Calculated properties

Q: What does B2GP-PLYP-D3(BJ)//ωB97X-D3(BJ) give for gaseous WClBr2 (name: dibromochlorotungsten) (remark: not checked against measurements)?
A: The IP_vert is 8.09 eV, the vertical electron affinity (VEA) is 1.46 eV, the electron affinity E(optimized neutral) − E(optimized anion) is 1.90 eV and the anion VDE is 2.53 eV.

Q: What does ωB97X-D3(BJ) give for gaseous InH3(PMe3)⁻ (doublet, in loosely held pieces, anion of: trihydrido(trimethylphosphine)indium) (remark: the ion is at best metastable)?
A: The smallest In–H separation is 1.787 Å and the d(In–P) is 4.980 Å.

Q: What does RPBE ΔSCF on r²SCAN+rVV10 geometries give for a surface O atom (bonded to Ir, and to C of the adsorbate; 0.7 Å above the adsorbate-free surface's top heavy atom) beside reacted Mo(CO)6 (split into C5MoO5 (on Ir and O) and CO (on Ir)) on (2×2) phase of fcc-site O on Ir(111) at 1/4 ML coverage (θ = 0.98 nm⁻²) (remark: its lab check passed, but had no case like this; other products may be lower)?
A: The O 1s binding energy (referenced to the Fermi level, calibrated to one measured line) is 530.80 eV.

Q: What does r²SCAN ΔSCF on r²SCAN+rVV10 geometries give for a C atom (bonded to H and 2 C) of intact adsorbed hexafluoroacetylacetone (enol) on hydroxylated monoclinic HfO2(-111) surface (2.3 terminal OH/nm², 2.3 bridging OH/nm²) (θ = 0.76 nm⁻²) (remark: its lab check passed, but had no case like this; at best metastable, as a reacted form is lower; a bond of the surface opens)?
A: The C 1s BE (vs. E_vac of the adsorbate-free surface, one-point calibration to experiment) is 289.65 eV.

Q: What does r²SCAN+rVV10//rev-vdW-DF2 give for conversion of surface-bound cyclo[C(CCHO)CCHCHCH] to cyclo[C(CCO)CCHCHCH] by O adatoms, with OH* as co-product, on Rh(211) (remark: not checked against measurements; the slab's lower magnetic state isn't used)?
A: The reaction energy at infinite separation of the adsorbed species is -0.18 eV.

Task: estimate the PBE0-D3(BJ) result for the gas-phase reaction Cu(MeCp) → Cu + MeCp.
Answer: d_min(Cu-C) to the leaving ligand in the reactant 2.152 Å, r_max(Cu–C), leaving ligand, reactant 2.171 Å, total bond order to the leaving ligand (Wiberg-Mayer analysis) 0.65, Q_Bader(L), L = leaving ligand, reactant geometry -0.54 e and unrelaxed electronic dissociation energy 222 kJ mol⁻¹

Task: estimate the PBEsol on HSE06 geometries result for the model's 3 O atoms bonded to one Hf and one Si in the amorphous SiO2 on the channel's upper face in a stack of Si(001)/nitrided SiO2/HfO2 stack (remark: atoms' shifts narrowly missed their lab check; one small model of the interface).
Answer: site-averaged O 1s core-level binding-energy shift (initial-state approximation, referenced to the mean inside the amorphous SiO2 layer on the upper face of the channel) -0.62 eV, lowest O 1s binding energy shift in the initial-state approximation with respect to the average line position within the amorphous SiO2 on top of the channel -0.79 eV and maximum initial-state (IS) O 1s core-level binding-energy shift, with zero at the mean line inside the a-SiO2 film on the top surface of the channel -0.45 eV

Task: estimate the LAK on r²SCAN geometries result for Si-site P-doped Si3Ge (P-4m2, P/(P+Si) = 2.08%, N_P = 7.5×10²⁰ cm⁻³) (ordered alloy, periodic array of neutral dopants, site beside 4 Si, at the undoped r2SCAN lattice, site symmetry -42m, no spin-orbit coupling) (remark: the same calculation in HSE06 missed its lab check; another form is close in energy, and other methods may prefer it).
Answer: optical effective mass along the c axis (undoped host, rigid bands, same electron concentration) 0.439 m0 and free-carrier optical mass for light polarized perpendicular to c (rigid-band host, equal electron concentration) 0.465 m0

Task: estimate the scalar-relativistic r²SCAN result for an isolated system of one neutral molybdenum atom and one neutral xenon atom (lowest-energy electronic state found).
Answer: splitting between the two lowest-energy electron configurations found (R = 2.2 Å) 0.12 eV and splitting between the two lowest-energy electron configurations found (R = 2.4 Å) 0.65 eV

Q: What does rev-vdW-DF2 give for Hf(NEt2)4 adsorbed on bare W(110) (associative (non-dissociative) adsorption at 0.67 nm⁻²)?
A: The minimum N-W distance between adsorbate N and surface W is 2.29 Å.

Q: What does r2SCAN give for an O atom (bonded to 2 In and 1 Ga; 3.60 Å from the defect) at interstitial H (charge +1; as a hydroxyl; nearest metals Ga at 2.4 Å, In at 2.6 Å, In at 2.6 Å, Zn at 2.7 Å and In at 2.8 Å) in In-Ga-Zn oxide (amorphous, 3:1:2 metal atomic ratio) (remark: such values missed their lab check; a learned potential made the glass)?
A: The ¹⁷O C_Q is 5.60 MHz and the η_Q is 0.25.

Q: What does HSE06 give for a Si dangling bond (backed by three Si) with N in place of the Si near the interface of HfO2 on Si(001) (0.6 Å into the Si from interface 1, the upper (001) face of Si against HfO2) (remark: one site in one model)?
A: The net magnetic moment (spin only) in charge state -2 is 0.00 μ_B, the shortest bond length of the N atom, to Si, charge state -2 is 1.684 Å and the q_IAO(N), charge state -2 is -1.10 e.

Q: What does HSE06-D3(BJ)//r²SCAN+rVV10 give for the reaction As4(g) → As4* (adsorption of a growth species) on clean InP(001)-(2×4) with surface heterodimers (A = 2.77 nm² per surface cell) (remark: not checked against measurements)?
A: The adsorption energy E_ads (negative if bound) is -1.32 eV.

Task: estimate the transition-state theory with Eckart tunneling on ωB97M-V//ωB97X-D3(BJ) result for the formation of RhH(CH2CHCH2)(SiHCl2)(CO)2 from Rh(CH2CHCH2)(CO)2 and SiH2Cl2 by gas-phase oxidative addition (remark: this method missed its lab check on rates; part of the path wasn't followed, so the barrier may be higher; a lower saddle may exist; overstated, as the saddle lies below the reactants; may be far slower at low pressure).
Answer: log10 of the per-collision reaction probability at 100 °C in the high-pressure limit -6.5, log10 of the per-collision reaction probability at 200 °C in the high-pressure limit -6.5, log10 of the per-collision reaction probability at 300 °C in the high-pressure limit -6.4 and log10 of the per-collision reaction probability at 400 °C in the high-pressure limit -6.4

Task: estimate the transition-state theory on rev-vdW-DF2 result for an adsorbed Ti monomer on clean W2N(001) in the tetragonal β-Mo2N-type phase (remark: the same calculation in r2SCAN+rVV10 missed its lab check on barriers; the adatom is metastable, as it's lower once it enters or rearranges the surface; the surface is metastable, as it has a lower form).
Answer: rate constant k_hop(25 °C) per path, easiest direction 0.076 s⁻¹, rate constant k_hop(100 °C) per path, easiest direction 39 s⁻¹, rate constant k_hop(250 °C) per path, easiest direction 48000 s⁻¹ and rate constant k_hop(400 °C) per path, easiest direction 2.5e+06 s⁻¹

Q: What does optB88-vdW//rev-vdW-DF2 give for the reaction Pt(CH3)(cod)* → Pt(cod)* + CH3* on Si-terminated PtSi(011) (axes b < a < c) (cod: 1,5-cyclooctadiene) (remark: the same calculation in rev-vdW-DF2 missed its lab check)?
A: The activation barrier relative to the adsorbed reactant is 0.41 eV.

Task: estimate the r²SCAN+rVV10 result for AlCl3 on Mo(110) with one threefold-hollow O per two surface Mo atoms in a (2×1) arrangement (associative (non-dissociative) adsorption at 0.89 nm⁻²) (remark: at best metastable, as a reacted form is lower in r2SCAN+rVV10).
Answer: minimum Cl-Mo distance between adsorbate Cl and surface Mo 2.68 Å, minimum Al-O distance between adsorbate Al and surface O 1.78 Å and largest Al-Cl bond length change upon adsorption 0.138 Å

Task: estimate the transition-state theory on rev-vdW-DF2//r²SCAN+rVV10 result for the reaction [C4H9O3P]H* + HfCp2Me2 → [C4H9O3P]Hf(C5H5)2Me* + CH4 (HfCp2Me2 = bis(cyclopentadienyl)dimethylhafnium) at a full inhibitor layer of butylphosphonic acid (bound by BuPO3H2 + OH* → PC4H10O3* + H2O; 3.4 per nm²), less one molecule per cell, on a-SiO2 (4.1 OH/nm²) (surface cell area 1.45 nm², p = 10 Pa) (remark: not checked against measurements; one patch of a glass that a learned potential made; the slab has a lower form; with estimated vibrations).
Answer: Arrhenius activation energy of the surface reaction starting from the adsorbed state at 250 °C 0.70 eV, log10 of the rate constant from the adsorbed state in s⁻¹ at 250 °C 4.9, base-10 logarithm of the reverse rate coefficient in s⁻¹ at 250 °C -15.4, Arrhenius activation energy for product desorption into the gas phase at 250 °C 0.15 eV, common logarithm of k_des in s⁻¹ for the volatile product at 250 °C 11.1 and log10 of the reactive uptake coefficient at 250 °C -6.6

Q: What does PBEsol give for amorphous Cu80Al20 (melt-quenched) (remark: one sample is partly crystalline; a learned potential made the glass)?
A: The density is 7.68 g/cm3.

Q: What does scalar-relativistic CCSD(T) give for an isolated system of one neutral aluminum atom and one neutral gold atom (spin-polarized (unrestricted), lowest state found) (remark: unlike r2SCAN's)?
A: The 2M_S at R = 0.6 Å is 0.00, the 2M_S at R = 0.7 Å is 0.00 and the 2M_S at R = 1.2 Å is 0.00.

Q: What does r2SCAN give for wurtzite ZnO ((0001) film at +3% biaxial strain, lowest unconstrained path found for polarization reversal in 48 formula units) (remark: not checked against measurements)?
A: The ferroelectric switching barrier is 48.4 meV per formula unit.

Task: estimate the B2GP-PLYP-D3(BJ)//ωB97X-D3(BJ) result for the gas-phase ion-pair formation e⁻ + HNEtMe → NEtMe⁺ (rearranged) + H⁻ + e⁻ (parent molecule: ethylmethylamine) (remark: not checked against measurements).
Answer: minimum energy thermochemically required for the reaction at 0 K 8.52 eV

Q: What does r2SCAN give for interstitial H in TiAl3 (I4/mmm) (most stable site, H next to 1 Ti and 4 Al)?
A: The lowest of the three local vibrational mode energies of H (host atoms fixed) is 80 meV, the energy quantum of the second-highest of the three localised hydrogen vibrations with the host held fixed is 80 meV and the ħω_max of the three H modes (fixed host) is 186 meV.

Q: What does ωB97M-V/SMD//B3LYP-D4 give for the first transition state in the aqueous cleavage of the Hf-O bond of Hf(OH)3-OHf(OH)3 (a cluster model of HfO2) by HF2⁻ with NH4⁺ (3 further explicit waters, etchant at 1 mol/L, its parts already together, a path on which the metal first binds the new group; at this point: Hf-F forms)?
A: The Hf-O Wiberg bond order (bond to the leaving group) is 0.54, the partial charge on the central Hf from IAO population analysis is 1.78 e, the charge of the departing O atom in the intrinsic atomic orbital basis is -0.81 e and the Wiberg index of the developing Hf···F bond is 0.07.

Task: estimate the HSE06 result for B_i in 2H-tungsten diselenide (#194) (remark: a lower state may be missing; this method missed its lab check).
Answer: highest stable defect charge state 1 e and lowest stable defect charge state -1 e

Task: estimate the r²SCAN + Landauer transport result for interstitial C solute at the asymmetric 52.2° Σ75 (3 -4 0)/(2 -11 10) boundary in fcc Cu (MLIP stability rank 10/70 (rank 1 most stable), solute coverage 1.04 atoms/nm²) (remark: this method missed its lab check on pure metals' clean boundaries).
Answer: increase in resistance-area product over the clean boundary 0.056 fΩ m², area-specific resistance 0.251 fΩ m², mean electron reflectance 22.7 % and Landauer G/A 0.9028 ×10¹⁵ S/m²

Task: estimate the HSE06 result for a regular Si–Si linkage near the (001) Si/SiO2 interface (model #3) (1.6 Å into the Si from interface 1, total charge 0, reaction: Si-Si + H2 → Si-H + H-Si) (remark: one path at one site in one model; not checked against measurements).
Answer: activation energy for the reverse reaction, E_a,r 1.69 eV

Task: estimate the harmonic transition-state theory on r²SCAN+rVV10//rev-vdW-DF2 result for the loss of one H atom from adsorbed CH3N(CH2)CH2CH2N(CH3)CH3 to the Al/Ni-terminated NiAl(110) surface, leaving CH3N(CH)CH2CH2N(CH3)CH3* and H* (remark: the same calculation in rev-vdW-DF2 missed its lab check on barriers).
Answer: log10 k_f(200 °C) in s⁻¹ 7.3, log10 k_f(300 °C) in s⁻¹ 8.3, log10 k_f(400 °C) in s⁻¹ 9.0 and log10 of the reverse rate constant in s⁻¹ at 300 °C, per site at unit coverages 7.8

Task: estimate the r²SCAN ΔSCF on r²SCAN+rVV10 geometries result for a surface Ge atom (bonded to H and 2 Ge, and to In of the adsorbate; 1.3 Å below the adsorbate-free surface's top heavy atom) beside reacted InMe3 (split into C2H6In (on Ge and O) and CH3 (on Si)) on Si0.5Ge0.5(100) surface with OH bound to the Si atom and H to the Ge atom of each dimer, on alternating sides of the row (θ = 0.82 nm⁻²) (remark: its lab check passed, but had no case like this; one random arrangement of the alloy; a 3p hole stands in for the 3d one; other products may be lower).
Answer: Ge 3d5/2 BE (vs. E_vac of the adsorbate-free surface, one-point calibration to experiment) 33.33 eV, ΔBE(Ge 3d5/2) vs. the substrate peak 0.01 eV, Ge 3d5/2 CLS in the initial-state approximation, relative to the substrate peak -0.10 eV and final-state term of ΔE_B(Ge 3d5/2) relative to the substrate peak 0.11 eV

Q: What does PBE0-D3(BJ)//ωB97X-D3(BJ) give for gaseous RuOI (name: iodooxoruthenium) (remark: not checked against measurements; an electronic state is unsure; probably a little low, as the bonds to iodine come out too short)?
A: The anion VDE is 3.01 eV.

Task: estimate the HSE06 result for a nearest-neighbor In_Si–In_Si pair in silicon-I (charge -1, spin 1/2, about D3d symmetry, nucleus: Si with 3 Si at 2.33 to 2.34 Å and 1 In at 2.51 Å, 2.51 Å from the atom with the most spin, mean of 6 alike) (remark: the isotropic part lacks core polarization).
Answer: ²⁹Si Fermi contact term -4.25 MHz and anisotropic part b of the silicon-29 hyperfine interaction (where A∥ = a + 2b) -2.85 MHz

Q: What does r²SCAN+rVV10 give for a supported Ru_4 cluster on hydroxylated α-Al2O3(0001) at a bridging-OH density of 15.3 nm⁻² (most stable 3D or vertical isomer)?
A: The shortest Ru-Ru bond length in the cluster is 2.23 Å, the minimum distance to surface O atoms is 2.22 Å, the total Bader charge of the cluster is -0.02 e, the Σm_Hirshfeld over the cluster atoms (spin only) is 0.1 μ_B and the energy to detach the cluster from the support with its shape held frozen (positive if bound) is 2.21 eV.